DFT results

DFT-r2SCAN gives Sc4Co3Zn in P4/mmm, #123 a magnetic moment of 0.00 μB/atom.
DFT-r2SCAN gives ScPdAuIn in F-43m, #216 an unscreened free-electron (Drude) plasma energy of 5.69 eV, a lowest volume plasmon energy Ep of 11.82 eV, a plasmonic quality factor −ε1/ε2 at 633 nm of 0.96, a solar energy absorption of an opaque layer of 36 %, a daylight transmittance of a 10 nm film of 52 % and a ⟨ε2^inter⟩ (800–2500 nm) of 33.
DFT-r2SCAN predicts that ScTa4S8 in P63/mmc, #194 has a g(EF) of 0.34 per eV per atom.
r2SCAN+rVV10 gives Pt2TeSe3 in C2/m, #12 a main component Vzz of the EFG tensor at Te of -11.0 ×10²¹ V/m² and an asymmetry parameter η of the Te EFG tensor of 0.06.